compound; symmetry; system; theory; remark; result
amorphous SiO2; -; reaction Si-O + HF → Si-F + H-O of one molecule with one Si-O bond, at one 1.65 Å bond picked for a low product, with the attacked Si bonded to 4 O, and the leaving O to 2 Si at an angle of 157° to the bond; PBE0-D3(BJ) on r²SCAN+rVV10 geometries; "barely checked against measurements; a learned potential made the glass; probably about 0.2 eV too low, to judge by coupled cluster on molecules"; "energy of the transition state with respect to the separated reactants (free molecule and glass) 0.74 eV; activation energy relative to the molecule's lowest-energy state next to the bond 0.87 eV"
bare Mo(110); -; "reaction Hf(NMe2)4 → C8H23HfN4* + H* (by C-H scission; Hf(NMe2)4 = tetrakis(dimethylamido)hafnium) at a full inhibitor layer of bis(dimethylamino)dimethylsilane (bound by SiMe2(NMe2)2 → SiC6H17N2* + ½ H2; 2.0 per nm²), 1.54 nm² cell"; r²SCAN+rVV10; "an unconfirmed saddle; the inhibitors move aside, over an unknown barrier"; "Bader charge on the reacting C atom in the transition state 0.47 e; Bader charge on the reacting H atom in the transition state -0.34 e"
β-Si3N4(0001) with 6.0 NH2 and 6.0 NH per nm²; -; reaction N-H* + SiMe2(NMe2)2 → N-SiMe(NMe2)2* + CH4 (first ligand exchange), 1.50 nm² cell; transition-state theory on r²SCAN+rVV10; this method missed its lab check on barriers; "log10 of the rate coefficient in s⁻¹ for crossing the barrier out of the adsorbed state at 100 °C -22.9; log10 of the rate coefficient in s⁻¹ for crossing the barrier out of the adsorbed state at 200 °C -15.5; log10 of the rate coefficient in s⁻¹ for crossing the barrier out of the adsorbed state at 300 °C -10.8; log10 of the rate coefficient in s⁻¹ for crossing the barrier out of the adsorbed state at 400 °C -7.4"
zinc oxide; -; substitutional Ga impurity at the Zn site neighboring a Zn vacancy, charge 0, spin 1/2, about C1 symmetry, nucleus: Zn with 4 O at 1.94 to 2.00 Å, 2.0 Å from the atom with the most spin; DD-PBE0 on HSE06 geometries; -; "⁶⁷Zn quadrupolar coupling constant CQ 16.3 MHz; net spin within the atom's Voronoi cell 0.006 electrons"
clean GaN(10-10), with one In atom in the nearest like top site that isn't bonded to the site; -; "reaction Ga(CH3)3(g) → Ga(CH3)2* + CH3* (dissociative adsorption; Ga(CH3)2 goes to the N atom and CH3 to the Ga atom) at two bonded surface atoms (bare Ga and bare N), 1.32 nm² cell"; r²SCAN+rVV10; -; "formed Ga-N bond length in the final state (FS) 1.91 Å; formed C-Ga bond length in the final state (FS) 1.98 Å"
2H-MoS2; P63/mmc; Cl on S's site; G₀W₀@r²SCAN + r²SCAN+rVV10 relaxation energies; "not converged with the cell's size; not checked against measurements"; (0/+1) thermodynamic transition level above the valence band edge 0.92 eV
neutral Pb atom interacting with a neutral Bi atom in vacuum; -; lowest electronic state found, head-on collision, vs. center-of-mass energy; scalar-relativistic Hartree-Fock; not checked against measurements; "r_min(E = 300 eV) 1.099 Å; r_min(E = 1000 eV) 0.832 Å; r_min(E = 3000 eV) 0.618 Å"
amorphous In-Ga-Zn oxide (In:Ga:Zn = 2:1:1); -; "O atom (bonded to 1 In, 1 Ga and 1 Zn; 3.36 Å from the defect) at an O vacancy (charge 0; the missing O was bonded to 1 Ga and 2 Zn; nearest metals Ga at 1.6 Å, Zn at 1.6 Å, Zn at 2.8 Å, Zn at 3.0 Å and Zn at 3.3 Å)"; r²SCAN; "such values missed their lab check; a learned potential made the glass"; "NQCC C_Q for ¹⁷O -3.48 MHz; asymmetry parameter of the nuclear quadrupole interaction 0.57"
pentatungsten trisilicide; I4/mcm, No. 140; antisite disorder, long-range atomic order 0.76, ordered limit 1, random limit 0; GGA-PBEsol; -; "g(EF), electronic density of states per atom at the Fermi level 0.54 states/(eV atom); energy per atom relative to the perfect crystal 0.139 eV/atom"
SiO₂/GaN stack with interfaces on the polar GaN faces; -; "Si atom (bonded to 4 O at 1.60 to 1.63 Å; 1.5 Å from the defect's centre; 5.1 Å into the amorphous SiO2 from the interface at the Ga face (0001) of GaN) at an O vacancy (charge +2; 4.4 Å into the amorphous SiO2 from the interface at the Ga face (0001) of GaN) in a stack"; HSE06 ΔSCF; "atoms' shifts narrowly missed their lab check; one small model of the interface; includes a wider rearrangement of the stack; atoms move off their sites; the defect has rebonded away from its first site; the frozen core made Si's shifts 12% too large in test molecules"; Si 2p binding energy shift relative to the average inside the defect-free amorphous SiO₂ 0.62 eV
substitutional N at the O site in a-InGaZnO with In:Ga:Zn = 3:1:1; -; O site, pre-defect nearest-neighbor distances 1.96 Å (Zn), 2.06 Å (Zn), 2.08 Å (In), 2.14 Å (Zn); HISS; "a learned potential made the glass; not checked against measurements, and a related check on crystals missed; one site in one model"; "V_O filling energy per ½N₂ (charge 0 vacant, -1 occupied, εF at the CBM, negative if energy is released) 0.59 eV; V_O filling energy per ½N₂ (charge +2 vacant, -1 occupied, εF at the CBM, negative if energy is released) 0.22 eV"
amorphous In-Ga-Zn oxide (In:Ga:Zn = 5:1:6); -; "O atom (of a hydroxyl; neighbours Zn at 2.03 Å (which has 4 O), In at 2.25 Å (6 O), In at 2.33 Å (6 O); H at 0.971 Å; 0.97 Å from the defect) at interstitial H (charge +1; as a hydroxyl; nearest metals Zn at 2.4 Å, Zn at 2.6 Å, In at 2.7 Å, In at 2.9 Å and Zn at 3.0 Å), 1 eV broadening, energy scale calibrated to ZnO's measured peak"; r²SCAN with half a core hole; "not checked against measurements; a learned potential made the glass"; "O K-edge XAS peak cross-section (1st of 2 peaks) 1.42 Mb; oxygen K-edge photoabsorption cross section at peak 2 of 2 1.20 Mb"
Rh(CH₂CHCH₂)₂(CH₂CHCH)(ads) → Rh(CH₂CHCH₂)₂(ads) + CH₂CHCH(ads) on Rh(211); -; -; RPBE//rev-vdW-DF2; this method puts whole depositions too far uphill; ΔE of reaction with adsorbates at infinite separation -0.57 eV
substitutional nitrogen impurity (N_O) in amorphous InGaZnO₄ prepared by melt quenching at 3 K/ps; -; -; HSE; "a learned potential made the glass; not checked against measurements, and a related check on crystals missed; a single hole may be bound too weakly"; standard deviation over sites of the effective correlation energy U 0.49 eV
gas-phase dissociative attachment (e + SiF(OH)₃ → OH⁻ + SiF(OH)₂); -; -; r²SCAN-D4//ωB97X-D3(BJ); not checked against measurements; minimum energy thermochemically required for the reaction at 0 K 4.01 eV
electron-impact dissociative attachment of CF₂I gas forming CFI and F⁻; -; -; r²SCAN-D4//ωB97X-D3(BJ); not checked against measurements; minimum energy thermochemically required for the reaction at 0 K 1.07 eV
free-standing rutile (P42/mnm) TiO₂(001) slab with 10 cation layers; -; 2×2 surface unit cell, area 84 Å², H₂O adsorbed on both sides, 4 on each; r²SCAN+rVV10; not checked against measurements; "cation layer 1–2 spacing change vs. bulk (layer 1 at surface, avg. of both sides) -17.5 %; cation layer 2–3 spacing change vs. bulk (layer 1 at surface, avg. of both sides) 16.1 %; cation layer 3–4 spacing change vs. bulk (layer 1 at surface, avg. of both sides) -13.8 %; cation layer 4–5 spacing change vs. bulk (layer 1 at surface, avg. of both sides) 13.4 %; cation layer 5–6 spacing change vs. bulk (layer 1 at surface, avg. of both sides) -12.5 %"
the reaction H2* + Cl* → HCl* + H* on Al/Sc-terminated Al3Sc(111); -; -; RPBE//rev-vdW-DF2; -; activation energy relative to the separately adsorbed reactants 1.26 eV
gaseous SiCl2(OH2); -; name: aquadichlorosilicon; binary-encounter-Bethe (BEB) theory on Hartree-Fock orbitals with an ωB97M-V threshold; not checked against measurements; "total ionisation cross section σ_ion for 10 eV electrons 0.171 Å²; total ionisation cross section σ_ion for 12 eV electrons 0.618 Å²; total ionisation cross section σ_ion for 15 eV electrons 2.03 Å²; total ionisation cross section σ_ion for 20 eV electrons 4.71 Å²; total ionisation cross section σ_ion for 30 eV electrons 8.34 Å²; total ionisation cross section σ_ion for 50 eV electrons 11.2 Å²"
H-loss channel forming SiHBrI⁻ in DEA to gaseous SiH₂BrI; -; -; PBE0-D3(BJ)//ωB97X-D3(BJ); not checked against measurements; minimum energy thermochemically required for the reaction at 0 K 0.97 eV
HNO₃(aq); -; "singlet, protonated at O; ligand, in any protonation state: nitrate"; B3LYP-D4/C-PCM with 12 explicit outer waters; "a structure keeps a stray imaginary mode; a species often fell apart among outer waters"; "mean number of hydrogen bonds accepted from the solute by outer-shell water molecules 1; mean number of hydrogen bonds donated to the solute by outer-shell water molecules 1"
gas-phase ion-pair formation e⁻ + nOctSH → CH3CH2CH2CH2CH2CH2CH2CHSH⁺ + H⁻ + e⁻; -; parent molecule: 1-octanethiol; PBE0-D3(BJ)//ωB97X-D3(BJ); not checked against measurements; minimum energy thermochemically required for the reaction at 0 K 9.88 eV
SiO₂/4H-SiC stack with (0001) and (000-1) interfaces; -; "C atom (bonded to 4 Si at 1.79 to 1.86 Å; 2.7 Å from the defect's centre; 1.6 Å into the 4H-SiC from the interface at the Si face (0001) of 4H-SiC) at interstitial H (charge 0; spin moment 1 μB; 0.6 Å into the amorphous SiO2 from the interface at the Si face (0001) of 4H-SiC) in a stack"; PBEsol ΔSCF on HSE06 geometries; "atoms' shifts narrowly missed their lab check; one small model of the interface; the mean of any spin-split line"; ΔBE(C 1s) vs. the interior average of defect-free 4H-SiC -0.65 eV
TiN(111), with a full layer of O in the places of the next N, and H on one O in three; -; "Si atom (in C7H18NSi, which has no bond to the surface; bonded to N and 3 C) of reacted trimethyl(pyrrolidino)silane (turned into C7H18NSi (with H from the slab, with no bond to the surface)), coverage 1.08 per nm²"; r²SCAN ΔSCF on r²SCAN+rVV10 geometries; "not checked against measurements; an idealized termination; other products may be lower; the hole is probably overscreened in this small cell; a charge-transfer final state, so the main line may lie higher"; "core-level Si 2p3/2 binding-energy shift (relative to Si bonded to N and 3 C in gaseous SiMe3(NC4H8), after adding the adsorbate-free surface's work function) 0.79 eV; final-state (screening) part of the Si 2p3/2 shift (relative to Si bonded to N and 3 C in gaseous SiMe3(NC4H8), after adding the adsorbate-free surface's work function) -1.23 eV"
amorphous In-Ga-Zn-O (In:Ga:Zn = 2:1:2); -; "O atom (neighbours Ga at 1.87 Å (which has 3 O), Ga at 1.97 Å (5 O), Zn at 2.06 Å (4 O), Zn at 2.35 Å (4 O); 2.5 Å from the defect) at an O vacancy (charge +1; the missing O was bonded to 2 Ga and 1 Zn; nearest metals Ga at 1.6 Å, Zn at 2.2 Å, Ga at 2.7 Å, Zn at 2.9 Å and Ga at 3.4 Å)"; r²SCAN; "not checked against measurements; a learned potential made the glass; this form is never the stable one in HSE06"; "Fermi contact coupling A_iso of ¹⁷O -45.7 MHz; principal ¹⁷O HFCC (smallest in magnitude) -36.5 MHz; ¹⁷O hyperfine tensor eigenvalue of second-largest magnitude -36.8 MHz; ¹⁷O hyperfine coupling Azz (largest-magnitude principal value) -63.7 MHz"
wurtzite cadmium selenide; -; C in an interstitial position; HSE; -; "dNN(C–Se) at q = +3 1.89 Å; dNN(C–Se) at q = +1 1.74 Å; dNN(C–Se) at q = 0 1.82 Å"
O vacancy in amorphous HfO₂ stack with Ru(0001) electrodes; -; in a-HfO₂, 3.3 Å from the outermost atomic plane of the electrode at interface 1, coordinated by 3 Hf, 10.5×10¹³ cm⁻²; LAK; one site in one model; defect-induced gain in Bader electrons of the electrode 0.76
amorphous Ga-Zn mixed oxide with a molar Ga-to-Zn ratio of 1:1; -; "O atom (bonded to 2 Ga and 2 Zn; 2.91 Å from the defect) at interstitial H (charge -1; as a hydroxyl; nearest metals Zn at 2.3 Å, Ga at 2.3 Å, Ga at 2.5 Å, Ga at 3.2 Å and Zn at 3.3 Å)"; r²SCAN; "such values missed their lab check; a learned potential made the glass; it may ionize in a larger cell; metals trap two of the electrons, and in HSE06 such forms are almost never as stable as charge +1; includes a lasting rearrangement of the glass"; "NQCC C_Q for ¹⁷O -1.52 MHz; asymmetry parameter of the nuclear quadrupole interaction 0.21"
Cl substituting for Si at the coincidence interface of tetragonal MoSi2(110) with Ti-terminated TiN(111); -; substituting on the most open Si site, one solute atom per 0.71 nm², matched at 4:9 surface cells, rotated by 0.1°, TiN strained by 0.9% and 0.6%; r²SCAN; "not checked against measurements; an idealized interface, with no sites tried inside the TiN"; bulk-to-segregation-site energy difference for the solute, substitutional in bulk MoSi₂ as reference (negative = exothermic segregation) -1.25 eV
cubic indium oxide; -; substitutional Ga impurity at the In site neighboring H in an interstitial position, charge state +1, at the In site coordinated by 6 O at 2.13–2.23 Å; r²SCAN; such values missed their lab check; "ΔEB(O 1s) w.r.t. perfect bulk (initial-state approx., 1 atom, 1.0 Å from defect center) 1.42 eV; ΔEB(O 1s) w.r.t. perfect bulk (initial-state approx., 1 atom, 2.2 Å from defect center) 0.63 eV; ΔEB(O 1s) w.r.t. perfect bulk (initial-state approx., 1 atom, 2.3 Å from defect center) 0.49 eV; ΔEB(O 1s) w.r.t. perfect bulk (initial-state approx., 1 atom, 2.4 Å from defect center) 0.57 eV; ΔEB(O 1s) w.r.t. perfect bulk (initial-state approx., 1 atom, 3.2 Å from defect center) 0.43 eV; average change in oxygen 1s binding energy from its perfect-crystal value for 2 atoms 3.3 Å from the defect center (initial-state approximation) 0.34 eV"
gaseous SnH2Et; -; name: ethyldihydridotin; ωB97M-V without VV10//ωB97X-D3(BJ); -; magnitude of the dipole moment 1.02 D
gaseous GaCl2(OH); -; name: dichloro(hydroxo)gallium; binary-encounter-Bethe (BEB) theory on Hartree-Fock orbitals with an ωB97M-V threshold; not checked against measurements; "total ionisation cross section σ_ion for 12 eV electrons 0.00290 Å²; total ionisation cross section σ_ion for 15 eV electrons 0.810 Å²; total ionisation cross section σ_ion for 20 eV electrons 3.10 Å²; total ionisation cross section σ_ion for 30 eV electrons 6.31 Å²; total ionisation cross section σ_ion for 50 eV electrons 9.13 Å²; total ionisation cross section σ_ion for 70 eV electrons 9.88 Å²"